{"formula": "adsorbed HBr on β-Si3N4(0001) with surface densities of 6.0 nm⁻² NH2 and 6.0 nm⁻² NH", "case": "molecular adsorbate, areal density 0.67 nm⁻²", "xc": "r²SCAN+rVV10", "remark": "at best metastable, as a reacted form is lower in r2SCAN+rVV10", "shortest nonbonded Br···N distance between adsorbate Br and surface N [Å]": 3.26, "largest Br-H bond length change upon adsorption [Å]": 0.005}